hexagonal Ba3SrNb2O9 in P63/m, #176 by r2SCAN -> net magnetic moment μ 0.00 μB per atom
monoclinic In2Se5 in C2/m, #12 by r2SCAN+rVV10 -> net magnetic moment μ 0.00 μB per atom
orthorhombic Li2Dy3Ga9 in Immm, #71 by r2SCAN (remark: 4f moments left out) -> net magnetic moment μ 0.00 μB per atom
PtGeSe in Pca21 by r2SCAN -> net magnetic moment μ 0.00 μB per atom
monoclinic Pd2Au7 in C2/m, #12 by r2SCAN -> net magnetic moment μ 0.00 μB per atom
monoclinic Ba2Ti6O13 in C2/m, #12 by r2SCAN -> net magnetic moment μ 0.00 μB per atom
orthorhombic Ba2Ge2Te5 in Pna21, #33 by HSE06 -> net magnetic moment μ 0.00 μB per atom
pyrochlore Y2Ti2O7 by r2SCAN+rVV10 -> net magnetic moment μ 0.00 μB per atom
monoclinic Hf2Se3 in Cc, #9 by r2SCAN -> net magnetic moment μ 0.00 μB per atom
Zr2C in R-3m by vdW-DF-cx -> net magnetic moment μ 0.00 μB per atom
tetragonal NaInSnSe4 in I-4, #82 by HSE06 -> net magnetic moment μ 0.00 μB per atom
orthorhombic TaV2C in Cmcm, #63 by r2SCAN -> net magnetic moment μ 0.00 μB per atom
hexagonal CaPd6Sb4 in P-6m2, #187 by r2SCAN -> net magnetic moment μ 0.00 μB per atom
triclinic Mn5ZnGa4 in P-1, #2 by r2SCAN -> net magnetic moment μ 0.00 μB per atom
rhombohedral Y2Zr2N3 in R-3m, #166 by PBEsol -> net magnetic moment μ 0.00 μB per atom
trigonal ScPt2In2 in P-3m1, #164 by r2SCAN+rVV10 -> net magnetic moment μ 0.00 μB per atom
tetragonal ordered Sn0.75Ge0.25 in P-4m2, #115 by r2SCAN -> net magnetic moment μ 0.00 μB per atom
ScTc in Pmma by r2SCAN -> net magnetic moment μ 0.00 μB per atom
orthorhombic Nb2Ge in Pnma, #62 by r2SCAN -> net magnetic moment μ 0.00 μB per atom
rhombohedral CeCr(BO3)2 in R-3, #148 by r2SCAN+U -> net magnetic moment μ 0.40 μB per atom
orthorhombic InAl2P3 in Cmc21, #36 by HSE06 -> net magnetic moment μ 0.00 μB per atom
rhombohedral GaGeSe in R-3m, #166 by r2SCAN+rVV10 -> net magnetic moment μ 0.00 μB per atom
trigonal AlGeO3 in P-31m, #162 by r2SCAN -> net magnetic moment μ 0.00 μB per atom
triclinic RbNTeO3F4 in P-1, #2 by HSE06 -> net magnetic moment μ 0.00 μB per atom
orthorhombic Li2TiSiO5 in Pnma, #62 by r2SCAN -> net magnetic moment μ 0.00 μB per atom
tetragonal Ni7InAs2 in I4/mmm, #139 by r2SCAN+rVV10 -> net magnetic moment μ 0.00 μB per atom
tetragonal MgAl2SiN4 in I-42m, #121 by HSE06 -> net magnetic moment μ 0.00 μB per atom
triclinic GeSiTe3 in P-1, #2 by r2SCAN+rVV10 -> net magnetic moment μ 0.00 μB per atom
cubic Mg6AlO8 in Fm-3m, #225 by r2SCAN+rVV10 (remark: the magnetic order is undecided) -> net magnetic moment μ 0.07 μB per atom
cubic SrTiO3 in Pm-3m by r2SCANh -> net magnetic moment μ 0.00 μB per atom
tetragonal MnPd12Bi3 in P4/mmm, #123 by r2SCAN (remark: the magnetic order is undecided) -> net magnetic moment μ 0.00 μB per atom
rhombohedral RbBaBr3 in R3c, #161 by r2SCAN+rVV10 -> net magnetic moment μ 0.00 μB per atom